DFT results

Heusler Ru₂NbGa was studied in r2SCAN meta-GGA, where its Ru–Ga nearest-neighbor distance equals 2.67 Å and its Ru–Nb nearest-neighbor distance equals 2.67 Å.